Simulation summary

Cd2SeTe in P3m1 (+1.5% shear strain between [0001] and [11-20]) was studied in RS-DDH, where its calculated minimum direct band gap equals 1.083 eV.

MoFeIrGe in R3m was studied in DFT-PBEsol, where its formation enthalpy equals -0.07 eV per atom.

Within rVV10, C₁₆H₆N₄O₄ in P2₁, monoclinic (at 3 GPa) is found to have a lowest zone-center optical phonon frequency (negative if imaginary) of 39.04 cm^-1.

CdSnZn₂O₄ in P2/m, monoclinic was studied in DFT-PBEsol, where its mean atomic volume equals 12.0 A^3/atom.